Computed values

the gas-phase dissociative ionization e⁻ + HfCl3(OiPr) → HfCl3 + OiPr⁺ (rearranged) + 2 e⁻ was studied in B2GP-PLYP-D3(BJ)//ωB97X-D3(BJ) (remark: not checked against measurements), where its thermodynamic threshold energy at 0 K equals 11.20 eV.
the reaction CFClBrI(g) + e⁻ → CFClBr⁺(g) + I⁻(g) + e⁻ was studied in PBE0-D3(BJ)//ωB97X-D3(BJ) (remark: not checked against measurements), where its thermodynamic threshold energy at 0 K equals 6.93 eV.
Within r²SCAN-D4//ωB97X-D3(BJ), the gas-phase dissociative electron attachment e⁻ + CH2=CF → CH2C + F⁻ (parent molecule: 1-fluorovinyl radical) (remark: not checked against measurements) is found to have a thermodynamic threshold energy at 0 K of 1.01 eV.
the gas-phase dissociative electron attachment e⁻ + PCl2(OSiMe3) → PCl(OSiMe3)⁻ + Cl was studied in PBE0-D3(BJ)//ωB97X-D3(BJ) (remark: not checked against measurements), where its thermodynamic threshold energy at 0 K equals 2.62 eV.